With transition-state theory on HSE06-D3(BJ)//r2SCAN+rVV10, we obtain for the reaction O-H* + MoO2Cl2 → O-MoO2Cl* + HCl at a full inhibitor layer of HCOOH (bound by HCOOH + OH* → CHO2* + H2O; 4.1 per nm²), less one molecule per cell, on a-SiO2 with a surface OH coverage of 4.1 per nm² (1.45 nm² supercell, gas pressure 10 Pa) (remark: not checked against measurements; one patch of a glass that a learned potential made; the slab has a lower form; with estimated vibrations) a base-10 logarithm of the per-site net rate in s⁻¹ at 250 °C, assuming no competing reactions of -4.2, a base-10 logarithm of the per-site net rate in s⁻¹ at 400 °C, assuming no competing reactions of -3.5 and a base-10 logarithm of the per-site net rate in s⁻¹ at 550 °C, assuming no competing reactions of -3.0.
Calculations on a surface Ru atom (bonded to 9 Ru, and to I of the adsorbate; 1.2 Å below the adsorbate-free surface's top heavy atom; one of 3 alike) beside reacted SiH2I2 (split into HISi (on O and Ru), H (on Ru) and I (on Ru)) on Ru(0001) slab with an ordered (2×2) overlayer of O adatoms in threefold hcp positions (¼ monolayer) (coverage = 0.99/nm2) with r2SCAN+rVV10 (remark: other products may be lower) yield a shortest Ru–Ru bond length of 2.58 Å, a largest bond length d(Ru–Ru) of 2.74 Å and a bond length between surface Ru and adsorbate I of 2.76 Å.
Calculations on the gas-phase DI channel e⁻ + CFBr → 2e⁻ + CBr⁺ + F with B2GP-PLYP-D3(BJ)//ωB97X-D3(BJ) (remark: this method's mean absolute error is over its lab check's limit) yield a minimum energy thermochemically required for the reaction at 0 K of 13.60 eV.
Calculations on a substitutional titanium impurity at the hafnium site (Ti_Hf) in monoclinic HZO in Pc, No. 7 (polar orthorhombic phase, Hf and Zr in alternate (001) planes, charge +2, spin 1, about C1 symmetry, nucleus: Zr with 7 O at 2.10 to 2.23 Å, 2.19 Å from the atom with the most spin) with DD-PBE0 on HSE06 geometries (remark: hardly checked against measurements for such a metal; a lower, rearranged state exists; the isotropic part lacks core polarization) yield a b(⁹¹Zr) (axial hf coupling, A∥ = a + 2b) of 0.25 MHz.